DFT-LDA run on NaBiS₂ (R3̄m, No. 166) finished: atomic volume = 22.8 Å³/atom
DFT (PBE) run on ordered Zr₁.₅Ti₁.₅VC₂N₂ (P2/m, No. 10) finished: atomic volume = 10.7 Å³/atom